First-principles data

A substitutional Tc impurity at the Hf site in monoclinic hafnium oxide (M_tot = 3 μ_B at q = 0, M_tot = 2 μ_B at q = -1) was studied in HISS (remark: such values missed their lab check), where its FWHM at 0 K of the luminescence from electron capture by a centre of charge 0 equals 0.56 eV.